DFT results

DD-r2SCAN predicts that Au on Al's site in wurtzite AlN (P63mc) (net spin 2 μB at charge +2 and 3 μB at charge +1) has a mass-weighted lattice relaxation ΔQ between the +2 and +1 charge states of 3.36 amu^½ Å and a largest single-atom relaxation between charge states +2 and +1 of 0.26 Å.
PBEsol ΔSCF on r2SCAN+rVV10 geometries gives an N atom (bonded to 2 C and Hf; one of 2 alike) of intact adsorbed Hf(NEtMe)4 on hydroxylated monoclinic ZrO<sub>2</sub> (-111) facet with 4.5 μ-OH groups per nm² (adsorbed at a surface density of 0.75 × 10¹⁴ per cm²) (remark: not checked against measurements; at best metastable, as a reacted form is lower; a bond of the surface opens) a ΔBE(N 1s) relative to N bonded to 2 C and 1 Hf in Hf(NEtMe)4(g) of -0.90 eV.
r2SCAN gives an In atom (bonded to 6 O; 3.97 Å from the defect) at interstitial H (charge -1; as H on metal; nearest metals In at 1.8 Å, In at 2.3 Å, In at 2.5 Å, In at 3.1 Å and In at 3.1 Å) in amorphous In-Zn oxide (In:Zn = 5:1) (remark: not checked against measurements; a learned potential made the glass; usually not the lowest form at this charge; includes a lasting rearrangement of the glass; without the cell's charged background, about 0.2 eV higher per unit of positive charge; with the core hole its sign may differ) an In 1s binding energy shift in the initial-state approximation, relative to the In mean in the pristine film of -0.05 eV and an In 1s BE shift (initial state only, same atom, defective minus pristine) of -0.10 eV.
DD-PBE0 on HSE06 geometries predicts that a defect pair of a substitutional Ge impurity at the Si site and a Si-on-N antisite defect (Ge<sub>Si</sub>–Si<sub>N</sub>) in beta-Si<sub>3</sub>N<sub>4</sub> (P6<sub>3</sub>/m, no. 176) (charge +2, spin 1/2, on the N site with 3 Si at a mean 1.74 Å, about Cs symmetry, nucleus: Si with 4 N at 1.73 to 1.74 Å, 4.81 Å from the atom with the most spin, mean of 2 alike) (remark: the isotropic part lacks core polarization) has an isotropic hyperfine constant a(²⁹Si) of -15.1 MHz and an axial component b of the ²⁹Si hyperfine tensor (A∥ = a + 2b) of -1.35 MHz.
r2SCAN+rVV10 predicts that the etch step (*Ge)GeBr3 + HBr(g) → *GeH + GeBr4(g) (HBr breaking the last Ge-Ge back bond; once the site has reacted with 2 Br2) on Ge(100)-2×1 with the dangling bond of every dimer atom saturated by one Br (supercell cross-section 1.28 nm²) (remark: includes the strain of a crowded layer; its k-points omit Γ, so the gap may be too wide; may include the relief of strain in an etched pit; other bonds change too) has an E<sub>HOMO</sub> of the reacted slab (E<sub>vac</sub> = 0, any gas product removed) of -6.10 eV and a bottom of the slab's unoccupied states relative to vacuum at the end of the step, with any evolved gas removed of -4.71 eV.
r2SCAN+rVV10//rev-vdW-DF2 gives MoBr4 adsorbed on Si-terminated tetragonal MoSi2(112) precovered with 5.6 I per nm² (1.24 nm² cell) (remark: the same calculation in rev-vdW-DF2 missed its lab check on clean surfaces; the surface itself rearranges; the layer rearranges into a higher form than its reference, and a lower one may exist; the search may have missed a lower arrangement of the layer) an adsorption energy (negative values indicate binding) of -0.22 eV.
r2SCAN predicts that a Ga atom (bonded to 4 O; 2.99 Å from the defect) at an O vacancy with two H 3.9 and 4.1 Å away (charge 0; as two H on metals; the missing O was bonded to 3 Ga; the metals nearest to the vacant site are Ga at 2.1 Å, Ga at 2.1 Å, Ga at 2.8 Å, Ga at 2.9 Å and Ga at 2.9 Å) in amorphous InGaO_x (In/Ga = 1/5) (remark: not checked against measurements; a learned potential made the glass; includes a lasting rearrangement of the glass; with the core hole its sign may differ) has a Ga 1s binding energy shift in the initial-state approximation, relative to the Ga mean in the pristine film of -0.26 eV and a Ga 1s BE shift (initial state only, same atom, defective minus pristine) of -0.34 eV.
RPBE//rev-vdW-DF2 gives Si<sub>2</sub>Cl<sub>6</sub> on Si-terminated C54 TiSi<sub>2</sub>(111) with 8.8 preadsorbed Cl atoms per nm² (cell cross-section 1.36 nm^2) (remark: the same calculation in rev-vdW-DF2 missed its lab check on clean surfaces; the surface itself rearranges; the layer rearranges into a lower form than its reference; the layer has a lower arrangement that the search missed; the search may have missed a lower arrangement of the layer; may include a further rebuilding of the surface) an adsorption energy (negative values indicate binding) of 0.38 eV and a ΔE<sub>ads</sub> relative to the clean surface (positive = weaker adsorption) of 0.00 eV.
transition-state theory on HSE06-D3(BJ)//r2SCAN+rVV10 gives the reaction GeH3SiH3(g) → GeH2SiH3* + H* (dissociative adsorption) at neighbouring atoms of two dimers in one row (bare Si and bare Si) on clean Si(001)-2×1 (2.36 nm² cell) (remark: r2SCAN+rVV10 missed its lab check on barriers) a log10 of the barrier-crossing rate in s⁻¹ per vacant site from the gas phase at 400 °C and 1 Torr of 4.5, a log10 of the barrier-crossing rate in s⁻¹ per vacant site from the gas phase at 600 °C and 1 Torr of 3.7, a log10 of the barrier-crossing rate in s⁻¹ per vacant site from the gas phase at 800 °C and 1 Torr of 3.2, a log10 of the barrier-crossing rate in s⁻¹ per vacant site from the gas phase at 1000 °C and 1 Torr of 2.9, a log10 surface reaction rate constant (s⁻¹, from the adsorbed state, 400 °C) of 9.4 and a log10 surface reaction rate constant (s⁻¹, from the adsorbed state, 600 °C) of 9.9.
PBEsol on HSE06 geometries predicts that C on O's site next to Ti on Hf's site in monoclinic HfO2 (P21/c) (charge -1, spin 1/2, on the O site with 4 Hf at a mean 2.20 Å, about C1 symmetry, nucleus: Ti with 6 O at 1.93 to 2.36 Å and 1 C at 1.98 Å, part of the defect, 1.98 Å from the atom with the most spin) (remark: transition-metal guests' couplings missed their lab check; this charge is never the stable one; much of the isotropic part may be the PAW potential's error; the orbital term is left out, and may be large) has an A<sub>iso</sub>(⁴⁷Ti) of 1.86 MHz.
HSE06+rVV10 on r2SCAN+rVV10 geometries predicts that one titanium atom on an unsupported 1H-phase MoTe<sub>2</sub> monolayer with one tellurium vacancy on the upper side (adsorbed state reached from the upper face, periodic substrate layer of 62 atoms) has a highest occupied level relative to vacuum on the atom side of -5.11 eV and a LUMO energy referenced to vacuum at the atom-bearing face of -3.69 eV.
r2SCAN molecular dynamics predicts that a lattice W atom given an initial recoil energy in WSe<sub>2</sub> (2H, struck atom bonded to 6 Se, 150-atom supercell, T = 0 K, r2SCAN+rVV10 lattice, kick direction near 3° off [10-10], 65° from pointing at a bonded neighbour, straight-line path 1.5 Å from the W atom 2.9 Å in front) has a maximum displacement of the primary knock-on atom after a recoil of 27.1 eV of 3.06 Å and a maximum displacement of the primary knock-on atom after a recoil of 29.7 eV of 3.08 Å.
TASK gives the F-decorated V_N near the interface between Al<sub>2</sub>O<sub>3</sub> and GaN(0001) (interface 2 (Al<sub>2</sub>O<sub>3</sub> on N-polar GaN(000-1)), 6.2 Å into the GaN) (remark: one site in one model; shallow levels aren't counted) an equilibrium charge state with E<sub>F</sub> = E<sub>VBM</sub> of GaN of 2 e and an equilibrium charge state with E<sub>F</sub> at the conduction band edge of GaN of 0.00 e.
RPBE predicts that O at the Σ5 (210)[001] symmetric tilt grain boundary in fcc Al (one solute atom per 0.89 nm²) (remark: only its sign in r2SCAN was checked against measurements) has a free-surface minus interface segregation energy per solute atom (Rice-Wang, negative = embrittling), with the most stable site on either fracture surface of -0.41 eV.
r2SCAN gives vacancy-mediated migration of Nb in Ti<sub>2</sub>AlC (P6<sub>3</sub>/mmc, no. 194) (substituting for Al, as a complex with a vacant Al site) (remark: this method missed its lab check; an upper bound; diffusion in real samples may be far faster) a diffusion activation energy at the equilibrium vacancy concentration, bulk Al reference of 3.70 eV.
HSE06 gives a defect pair of a substitutional Al impurity at the Si site and a substitutional P impurity at the Si site (Al<sub>Si</sub>–P<sub>Si</sub>) in zircon-type ZrSiO<sub>4</sub> (charge +1, spin 1/2, about Cs symmetry, nucleus: P with 4 O at 1.54 Å, part of the defect, 5.24 Å from the atom with the most spin) (remark: the isotropic part lacks core polarization) an A<sub>iso</sub>(³¹P) of -0.05 MHz and a b(³¹P) (A∥ = a + 2b) of 0.21 MHz.
r2SCAN predicts that a defect pair of a substitutional C impurity at the O site and a substitutional F impurity at the O site (C<sub>O</sub>–F<sub>O</sub>) in α-quartz SiO<sub>2</sub> (P3<sub>2</sub>21, no. 154) (spin-polarized, total moment 1 μB at charge state +2 and 0 μB at charge state +1, not the lowest-energy structure but a metastable one at charge state +1) (remark: one charge is never the lowest (negative U); a lower electronic state was found; the pair isn't bound at some charges) has a mass-weighted lattice relaxation ΔQ between the +2 and +1 charge states of 7.95 amu^½ Å and a largest single-atom relaxation between charge states +2 and +1 of 1.03 Å.
r2SCAN predicts that the 12 non-hydroxyl O atoms (those within 4 Å of the defect) at interstitial H (charge +1; as a hydroxyl; nearest metals Zn at 2.4 Å, Zn at 2.6 Å, Zn at 2.8 Å, Ga at 2.9 Å and In at 3.0 Å) in non-crystalline In–Ga–Zn oxide with [In]:[Ga]:[Zn] = 1:1:2 (remark: not checked against measurements; a learned potential made the glass; includes a lasting rearrangement of the glass; without the cell's charged background, about 0.2 eV higher per unit of positive charge) has a mean O 1s binding energy shift in the initial-state approximation, relative to the same atoms without the defect of 0.03 eV.
optB88-vdW//rev-vdW-DF2 predicts that the reaction Al(acac)Cl2* → Al(acac)Cl* + Cl* on Al-terminated Ni2Al3(10-11) (acac: acetylacetonate) (remark: this method puts whole depositions too far uphill) has a ΔE<sub>r</sub> (each adsorbed species calculated separately) of -0.32 eV.
PBE0-D3(BJ)//ωB97X-D3(BJ) gives the gas-phase dissociative electron attachment e⁻ + WF5(NiPr2) → WF4(NiPr2) + F⁻ (remark: not checked against measurements) a 0 K thermochemical limit for the reaction of 1.12 eV.
r2SCAN predicts that a Zn atom (bonded to 4 O; 1.72 Å from the defect) at an O vacancy (charge +2; the missing O was bonded to 2 In and 2 Zn; nearest metals Zn at 1.7 Å, In at 2.2 Å, In at 2.3 Å, Zn at 2.9 Å and Zn at 3.2 Å) in amorphous InZnO_x (In/Zn = 1/2) (remark: such values missed their lab check; a learned potential made the glass) has a nuclear quadrupole coupling constant C_Q of ⁶⁷Zn of -13.5 MHz and a quadrupole asymmetry parameter η of 0.78.
HSE06 on r2SCAN geometries gives an O atom (bonded to 1 In, 1 Ga and 1 Zn; to 1 In, 1 Ga and 2 Zn without the defect; 3.23 Å from the defect) at an O vacancy with one H 2.7 Å away (charge -1; as H on metal; the missing O was bonded to 1 In and 2 Zn; the metals nearest to the vacant site are Zn at 1.2 Å, Zn at 1.8 Å, In at 2.3 Å, Ga at 2.9 Å and Ga at 2.9 Å) in non-crystalline InGaZnO<sub>4</sub> (remark: such values missed their lab check; a learned potential made the glass; metals trap two of the electrons, and in HSE06 such forms are almost never as stable as charge +1) a ¹⁷O quadrupole coupling constant (C_Q) of 4.66 MHz.
rev-vdW-DF2 predicts that substitutional Nb at a lattice site 0.7 Å below the stepped Ir(211) surface (remark: this method missed its lab check on pure metals) has a Nb_Ir defect formation energy with chemical potentials from solid Nb and solid Ir of -2.05 eV and a segregation energy relative to the equivalent site 4.6 Å below the surface (negative if this site is favored) of -0.20 eV.
HSE06 predicts that a substitutional Na impurity at the Al site (Na<sub>Al</sub>) in alpha-Al<sub>2</sub>O<sub>3</sub> (charge +1, spin 3/2, about C3 symmetry, nucleus: O with 4 Al at 1.84 to 2.04 Å, 2.77 Å from the atom with the most spin, mean of 3 alike) (remark: the ground state is unsure) has a ¹⁷O Fermi contact term of -1.09 MHz, an anisotropic part b of the ¹⁷O hyperfine interaction (A∥ = a<sub>iso</sub> + 2b) of -1.20 MHz, an e²qQ/h for ¹⁷O of 1.60 MHz, a η of 0.53, a spin-up minus spin-down electron count in the atom's Voronoi cell of 0.021 electrons and a s contribution to the site's PAW-sphere spin magnetisation of 0.001 electrons.